DFT results

VNiP [P-62m], Cu$_\text{Ni}$ center, 1 out of 9 by r2SCAN meta-GGA -> lattice parameter a 5.828 Å, lattice constant c 3.528 Å, ⟨d$_{NN}$⟩ (dopant site, 12-fold coordination) 2.538 Å, volumetric strain based on volume per atom 0.516 %
Ti$_{2}$VAu [Ama2] by HSE12s -> computed bandgap energy 0.00 eV
Y$_{2}$LuAlO$_{6}$ [R-3], V$_\text{Y}$ (q = 0) center, 30-atom supercell, referenced to the pure elements by HSE06 hybrid DFT (remark: doubtful: it includes the strain energy of another functional's geometry) -> formation energy E$_{f}$ 13.86 eV
D019 MoCo$_{3}$ [P6$_{3}$/mmc], W$_\text{Mo}$ center, 1 out of 6 by optB86b-vdW -> density of electronic states g(E) within roughly 0.4 eV on either side of the Fermi level 0.949 states/eV per atom, spin polarization near the Fermi level -2.80 %, net spin magnetic moment per cell 5.401 μ_B, highest spin moment of any atom 0.370 μ_B
ScAl$_{2}$B$_{6}$ [P6/mmm], Al$_\text{B}$ (q = 0) center, 54-atom supercell, referenced to the pure elements by r2SCAN meta-GGA -> formation energy E$_{f}$ 4.13 eV
Ba$_{2}$NiP [R3m], Sr$_\text{Ba}$ center (site 2 of 2), 1 out of 14 by HSE06 hybrid DFT -> substitutional energy 0.02 eV
Zn$_{3}$Ga$_{2}$Se$_{6}$ [R3], In$_\text{Zn}$ center, 1 out of 9 by AM05 (remark: doubtful: it includes the strain energy of another functional's geometry) -> substitutional energy 1.37 eV
WC-type NbN, Pt$_\text{Nb}$ center, 1 out of 18 by r2SCAN meta-GGA -> substitutional energy 4.91 eV
Y$_{2}$MnIr$_{4}$Si$_{3}$ [P-4m2], Sc$_\text{Y}$ center, 1 out of 8 by r2SCAN meta-GGA (remark: not the ground state) -> density of electronic states g(E) within roughly 0.4 eV on either side of the Fermi level 0.497 states/eV per atom, spin polarization near the Fermi level -6.76 %, net spin magnetic moment per cell 14.16 μ_B, highest spin moment of any atom 3.644 μ_B
CsKCd$_{2}$P$_{2}$ [C2/m] by AM05 -> computed bandgap energy 0.36 eV
K$_{4}$Ag$_{2}$SbBi [Amm2], Bi$_\text{Sb}$ (q = 0) center, 32 atoms per supercell by HSE06 hybrid DFT -> computed largest gap near E$_{F}$ 1.502 eV, computed electronic gap between occupied and empty levels 1.502 eV
Cu$_{3}$SbTe$_{4}$ [I-42m], Zn$_\text{Cu}$ center (site 2 of 2), 1 out of 12 by MS1 (remark: doubtful: it includes the strain energy of another functional's geometry) -> substitutional energy -0.38 eV